Calculations on the (101) surface of Ba4P2O (I4/mmm) (ending in BaO over Ba, from the bulk band edges) with HSE yield an ionization energy of 2.36 eV.
Calculations on diffusion of the C_N-V_N complex in β-trisilicon tetranitride (q = 0) with HSE (remark: In r2SCAN a form with the empty site further from the guest, or the host further rearranged, lies up to 0.4 eV below the lowest compact form; The program warned of excitonic_instability at the lowest form or on the highest hop, so an electronic state may not be the lowest; At the highest saddle the closed shell isn't the lowest electronic state) yield a migration barrier (at least along [0 0 1]) of 5.21 eV and a top of the highest hop in which the guest moves of 5.16 eV.
With r²SCAN, we obtain for the (110) surface of Cr5B3 (I4/mcm) (ending in half a plane of Cr over Cr2B2 and, on the other side, ending in half a plane of Cr over B) a mean surface energy of 3.94 J/m² and a mean tensile surface stress averaged over directions of 3.3 N/m.
Calculations on the (010) surface of beta-tin(II) diphosphate (No. 2) (outermost layer Sn, subsurface O, from the bulk band edges) with r²SCAN yield an electron affinity of 1.99 eV.
Calculations on Rh on Sr's site in Sr2RhTaO6 (I4/m) with DD-RSH-CAM yield a transition level above valence band (+1/0) of 1.52 eV, a transition level below conduction band (+1/0) of 2.70 eV, a transition level above valence band (-2/-3) of 4.10 eV and a transition level below conduction band (-2/-3) of 0.12 eV.
Calculations on the (103) surface of SrAu4Al8Si (P4mm) (ending in half a plane of Al over Al, Al and Si) with r²SCAN yield a work function of 4.19 eV.
Calculations on the point defect Mn_Mg in ordered MgGe0.5Si0.5N2 (No. 31) with r2SCAN with HSE06 band edges yield a unpaired electrons (charge +2) of 3, a unpaired electrons (charge +1) of 4 and a unpaired electrons (charge 0) of 5.
Calculations on the (110) surface of ZrTi7N8 (Fm-3m) (ending in Ti4N4 over ZrTi3N4 and, on the other side, ending in ZrTi3N4 over Ti4N4) with r²SCAN yield a mean surface energy of 2.89 J/m² and a mean tensile surface stress averaged over directions of 1.1 N/m.
Calculations on the point defect Li_Zn in ZnMo2O7 (No. 4) with HSE (remark: further charges may be stable) yield a transition level above valence band (+1/-1) of 1.26 eV and a transition level below conduction band (+1/-1) of 3.60 eV.
With r2SCAN with HSE06 band edges, we obtain for the point defect V_O in Y2OS2 (No. 14) (remark: further charges may be stable) a transition level above valence band (+2/+1) of 1.79 eV, a transition level below conduction band (+2/+1) of 1.79 eV, a transition level above valence band (+1/0) of 2.64 eV and a transition level below conduction band (+1/0) of 0.94 eV.
Calculations on the point defect V_S in ordered AgInSe0.5S1.5 (No. 5) (2b position, fractional coordinates 0, 0.25, 0.5, optimal growth conditions for forming the defect) with r2SCAN+rVV10 with HSE06 band edges (remark: further charges may be stable) yield a formation energy with Fermi level at valence band top (charge +2) of 0.98 eV, a formation energy with Fermi level at valence band top (charge 0) of 1.37 eV, a formation energy with Fermi level at valence band top (charge -1) of 2.88 eV and a formation energy with Fermi level at valence band top (charge -2) of 4.67 eV.
Calculations on the (110) surface of C16H12CoN6S2 (C2/c) (ending in S over H and CH2, from the bulk band edges) with HSE yield an ionization energy of 6.35 eV.
With r²SCAN, we obtain for the (10-13) surface of LaPt2In (No. 194) (outermost layer half a plane of In, subsurface LaPt2) an outer atoms move out from slab middle (In) of -0.11 Å.
Calculations on the point defect V_Zn in ordered Cd0.2Zn0.8Se0.8S0.2 (No. 44) (Wyckoff position 4d (0, 0.2, 0.02)) with r2SCAN with HSE06 band edges (remark: further charges may be stable) yield a unpaired electrons (charge +2) of 0.00, a unpaired electrons (charge -1) of 1 and a unpaired electrons (charge -2) of 0.00.
With r²SCAN, we obtain for the (001) surface of MgZrN2 (I41/amd) (ending in N over MgZr) a surface energy of 1.30 J/m2.
With r2SCAN with HSE06 band edges, we obtain for the point defect Cu_Mg in CuMgVO4 (No. 63) a unpaired electrons (charge 0) of 1 and a unpaired electrons (charge -1) of 0.00.
Calculations on the point defect Pm_Zr in Zr(PO4)F (No. 15) with r2SCAN with HSE06 band edges (remark: further charges may be stable) yield a zero phonon line (electron capture at charge 0) of 4.34 eV, a relaxation energy (electron capture at charge 0) of 1.47 eV, a mean phonon energy (electron capture at charge 0) of 80 meV, a lower bound on the Huang Rhys factor (electron capture at charge 0) of 18.5, a classical barrier to nonradiative capture (electron capture at charge 0) of 1.39 eV and an emission peak if radiative (electron capture at charge 0) of 2.87 eV.
With r2SCAN+rVV10 with HSE06 band edges, we obtain for O vacancy in C2H6O2 (P212121) (site 4a at 0.01 0.65 0.89, in equilibrium with the phases into which the crystal would decompose) (remark: Its formation energy is below zero at every Fermi level, so either the crystal takes up this defect in bulk, or a competing phase that would limit it isn't listed) a formation energy with Fermi level in mid gap of -0.24 eV.
Calculations on beryllium interstitial migration in corundum aluminium oxide (q = +2) with RPA+ on r2SCAN's orbitals (remark: this method missed its lab check) yield a migration barrier (in all three dimensions) of 1.86 eV.
With r²SCAN, we obtain for the point defect V_Si (q = 0) in Y4TiSi2O9F6 (No. 63) (Si-rich limit) a defect formation energy of 13.00 eV.
With r2SCAN with HSE06 band edges, we obtain for the point defect V_Si in orthorhombic magnesium metasilicate perovskite (optimal growth conditions for forming the defect) a formation energy with Fermi level at valence band top (charge +4) of 1.50 eV, a formation energy with Fermi level at valence band top (charge +3) of 2.69 eV, a formation energy with Fermi level at valence band top (charge 0) of 6.54 eV, a formation energy with Fermi level at valence band top (charge -3) of 12.05 eV and a formation energy with Fermi level at valence band top (charge -4) of 15.11 eV.
With r²SCAN, we obtain for the (010) surface of Ag3F8 (No. 14) (outermost layer F, subsurface Ag and F) an outer atoms move out from slab middle (F) of 0.57 Å.
With HSE, we obtain for the (001) surface of potassamide (No. 11) (outermost layer 2 H, subsurface N, from the bulk band edges) an electron affinity of 0.94 eV.
Calculations on the (210) surface of potassium strontium orthophosphate (No. 62) (outermost layer O, subsurface O) with r²SCAN yield an outer atoms move out from slab middle (O) of -0.17 Å.